Relaxed structures from a DFT study of GeTe (R3m); polar rhombohedral structure, in tension along [2-1-13]

They can include metastable forms, forms that only their symmetry keeps from distorting, and reference structures, such as a clean host or a free molecule. Many lattices were held, and may come from another functional.

The crystal (1 Ge and 1 Te atoms), relaxed in r2SCAN with its tensile strain held at 1% and its other strains free:
2
Lattice="0.6528 1.2075 4.2267 -3.26 1.2052 2.7457 -1.3057 -2.415 3.4831" pbc="T T T"
Ge -0.909 -0.001 2.419
Te -3.004 -0.001 8.037

The crystal (1 Ge and 1 Te atoms), relaxed in r2SCAN with its tensile strain held at 2.5% and its other strains free:
2
Lattice="0.6537 1.2055 4.2889 -3.2524 1.1968 2.8036 -1.3074 -2.4111 3.5358" pbc="T T T"
Ge -0.909 -0.003 2.448
Te -2.997 -0.006 8.181

The crystal (1 Ge and 1 Te atoms), relaxed in r2SCAN with its tensile strain held at 5% and its other strains free:
2
Lattice="0.6547 1.2023 4.393 -3.2398 1.1841 2.8977 -1.3094 -2.4046 3.6231" pbc="T T T"
Ge -0.911 -0.006 2.494
Te -2.984 -0.012 8.419

The crystal (1 Ge and 1 Te atoms), relaxed in r2SCAN with its tensile strain held at 7.5% and its other strains free:
2
Lattice="0.6552 1.1984 4.4977 -3.2277 1.1723 2.9929 -1.3105 -2.3968 3.7092" pbc="T T T"
Ge -0.912 -0.01 2.543
Te -2.971 -0.016 8.657

The crystal (1 Ge and 1 Te atoms), relaxed in r2SCAN with its tensile strain held at 10% and its other strains free:
2
Lattice="0.6549 1.1944 4.5949 -3.2207 1.1654 3.1112 -1.3098 -2.3887 3.8103" pbc="T T T"
Ge -0.906 -0.012 2.6
Te -2.969 -0.017 8.917

The crystal (1 Ge and 1 Te atoms), relaxed in r2SCAN with its tensile strain held at 12.5% and its other strains free:
2
Lattice="0.6537 1.1893 4.6887 -3.2138 1.1598 3.2312 -1.3074 -2.3785 3.918" pbc="T T T"
Ge -0.901 -0.011 2.658
Te -2.966 -0.018 9.18

The crystal (1 Ge and 1 Te atoms), relaxed in r2SCAN with its tensile strain held at 15% and its other strains free:
2
Lattice="0.6525 1.1856 4.7772 -3.2034 1.1537 3.3491 -1.305 -2.3712 4.0366" pbc="T T T"
Ge -0.896 -0.008 2.717
Te -2.96 -0.024 9.445

The crystal (1 Ge and 1 Te atoms), relaxed in r2SCAN with its tensile strain held at 8.75% and its other strains free:
2
Lattice="0.6549 1.1963 4.5439 -3.2255 1.1699 3.057 -1.3098 -2.3926 3.7645" pbc="T T T"
Ge -0.908 -0.01 2.573
Te -2.973 -0.017 8.792

The crystal (1 Ge and 1 Te atoms), relaxed in r2SCAN with its tensile strain held at 9.38% and its other strains free:
2
Lattice="0.6548 1.1952 4.5687 -3.2235 1.1679 3.0853 -1.3096 -2.3905 3.7893" pbc="T T T"
Ge -0.907 -0.01 2.587
Te -2.972 -0.017 8.857

The crystal (1 Ge and 1 Te atoms), relaxed in r2SCAN with its tensile strain held at 11.19% and its other strains free:
2
Lattice="0.6543 1.1918 4.6405 -3.2187 1.1634 3.1704 -1.3085 -2.3836 3.8597" pbc="T T T"
Ge -0.904 -0.012 2.628
Te -2.969 -0.016 9.043

The crystal (1 Ge and 1 Te atoms), relaxed in PBEsol with its tensile strain held at 1% and its other strains free:
2
Lattice="0.6453 1.2004 4.0443 -3.2178 1.1956 2.5006 -1.2907 -2.4008 3.2672" pbc="T T T"
Ge -0.924 -0.002 2.335
Te -2.939 -0.003 7.477

The crystal (1 Ge and 1 Te atoms), relaxed in PBEsol with its tensile strain held at 2.5% and its other strains free:
2
Lattice="0.646 1.1978 4.1049 -3.2089 1.1864 2.5535 -1.2921 -2.3956 3.3146" pbc="T T T"
Ge -0.926 -0.004 2.359
Te -2.929 -0.007 7.614

The crystal (1 Ge and 1 Te atoms), relaxed in PBEsol with its tensile strain held at 5% and its other strains free:
2
Lattice="0.6479 1.194 4.2089 -3.1934 1.1693 2.6361 -1.2958 -2.388 3.3877" pbc="T T T"
Ge -0.929 -0.011 2.399
Te -2.912 -0.014 7.834

The crystal (1 Ge and 1 Te atoms), relaxed in PBEsol with its tensile strain held at 7.5% and its other strains free:
2
Lattice="0.6492 1.19 4.3122 -3.1822 1.1558 2.7184 -1.2984 -2.3801 3.462" pbc="T T T"
Ge -0.931 -0.016 2.439
Te -2.9 -0.019 8.053

The crystal (1 Ge and 1 Te atoms), relaxed in PBEsol with its tensile strain held at 10% and its other strains free:
2
Lattice="0.6505 1.1867 4.4134 -3.17 1.1424 2.7974 -1.301 -2.3733 3.5408" pbc="T T T"
Ge -0.932 -0.017 2.48
Te -2.889 -0.027 8.271

The crystal (1 Ge and 1 Te atoms), relaxed in PBEsol with its tensile strain held at 12.5% and its other strains free:
2
Lattice="0.6513 1.1832 4.5148 -3.1554 1.1289 2.8709 -1.3027 -2.3664 3.619" pbc="T T T"
Ge -0.934 -0.02 2.52
Te -2.873 -0.035 8.484

The crystal (1 Ge and 1 Te atoms), relaxed in PBEsol with its tensile strain held at 17.5% and its other strains free:
2
Lattice="0.6514 1.1766 4.7115 -3.1231 1.1047 3.0154 -1.3029 -2.3532 3.7879" pbc="T T T"
Ge -0.936 -0.02 2.603
Te -2.839 -0.052 8.912

The crystal (1 Ge and 1 Te atoms), relaxed in PBEsol with its tensile strain held at 20% and its other strains free:
2
Lattice="0.6491 1.1743 4.7971 -3.099 1.0958 3.092 -1.2982 -2.3486 3.8977" pbc="T T T"
Ge -0.933 -0.014 2.65
Te -2.815 -0.064 9.137

The crystal (1 Ge and 1 Te atoms), relaxed in PBEsol with its tensile strain held at 15% and its other strains free:
2
Lattice="0.6516 1.1798 4.615 -3.1398 1.1164 2.9475 -1.3032 -2.3597 3.6998" pbc="T T T"
Ge -0.934 -0.021 2.562
Te -2.857 -0.042 8.7

The crystal (1 Ge and 1 Te atoms), relaxed in RPBE with its tensile strain held at 1% and its other strains free:
2
Lattice="0.6647 1.2282 4.3315 -3.3198 1.2261 2.837 -1.3295 -2.4565 3.5816" pbc="T T T"
Ge -0.922 -0.001 2.477
Te -3.063 -0.001 8.273

The crystal (1 Ge and 1 Te atoms), relaxed in RPBE with its tensile strain held at 2.5% and its other strains free:
2
Lattice="0.6652 1.2265 4.3943 -3.3136 1.2199 2.8974 -1.3303 -2.453 3.6378" pbc="T T T"
Ge -0.922 -0.002 2.507
Te -3.056 -0.005 8.423

The crystal (1 Ge and 1 Te atoms), relaxed in RPBE with its tensile strain held at 5% and its other strains free:
2
Lattice="0.6654 1.2235 4.4997 -3.3024 1.2101 2.9951 -1.3309 -2.4469 3.7302" pbc="T T T"
Ge -0.924 -0.005 2.555
Te -3.044 -0.009 8.67

The crystal (1 Ge and 1 Te atoms), relaxed in RPBE with its tensile strain held at 7.5% and its other strains free:
2
Lattice="0.6651 1.2193 4.6025 -3.2936 1.2021 3.1036 -1.3302 -2.4386 3.8276" pbc="T T T"
Ge -0.922 -0.007 2.608
Te -3.037 -0.011 8.925

The crystal (1 Ge and 1 Te atoms), relaxed in RPBE with its tensile strain held at 10% and its other strains free:
2
Lattice="0.6646 1.2154 4.7012 -3.2897 1.1974 3.2246 -1.3292 -2.4308 3.9333" pbc="T T T"
Ge -0.918 -0.008 2.665
Te -3.036 -0.01 9.194

The crystal (1 Ge and 1 Te atoms), relaxed in RPBE with its tensile strain held at 12.5% and its other strains free:
2
Lattice="0.6638 1.2118 4.7972 -3.2858 1.1938 3.3491 -1.3277 -2.4237 4.0444" pbc="T T T"
Ge -0.913 -0.007 2.724
Te -3.037 -0.011 9.466

The crystal (1 Ge and 1 Te atoms), relaxed in RPBE with its tensile strain held at 6.25% and its other strains free:
2
Lattice="0.6653 1.2214 4.5509 -3.2982 1.206 3.0499 -1.3307 -2.4429 3.7793" pbc="T T T"
Ge -0.923 -0.006 2.582
Te -3.041 -0.01 8.798

The crystal (1 Ge and 1 Te atoms), relaxed in RPBE with its tensile strain held at 8.73% and its other strains free:
2
Lattice="0.6649 1.2173 4.6521 -3.2934 1.2004 3.1677 -1.3299 -2.4346 3.8777" pbc="T T T"
Ge -0.919 -0.009 2.637
Te -3.039 -0.008 9.06
